According to DFT-PBEsol, the point defect V_{Zn}^{0} (site 1 of 4) in MgZn4S4Se in Cm (periodic cell with 30 atoms) (remark: doubtful) has a net μ_spin per cell of 0.189 μB and a maximum atom-resolved spin moment of 0.035 μB.
According to DFT (LDA), a two-dimensional crystal of Sb8Se6Te5S (remark: doubtful) has an ionization potential (IP) of 4.67 eV.
According to HSE06@PBE, the (001) face of rock-salt YN (12.3 Å thick layer) has an EA of 2.57 eV.
At the DFT-r2SCAN level, Ga2Al3As5 in Cm shows a hole effective mass (harmonic mean over directions) of 0.197 m0.